{"compound": "low-density a-InGaZnO4 (ρ = 5.24 g/cm³)", "system": "O atom (bonded to 1 In, 1 Ga and 1 Zn; 2.52 Å from the defect) at interstitial H (charge -1; as H on metal; nearest metals Ga at 1.6 Å, Ga at 1.8 Å, Ga at 2.6 Å, Zn at 2.7 Å and Zn at 3.4 Å)", "method": "r2SCAN meta-GGA", "remark": "such values missed their lab check; a learned potential made the glass; usually not the lowest form at this charge", "quadrupole coupling C_Q of ¹⁷O [MHz]": 4.49, "field-gradient asymmetry η": 0.20}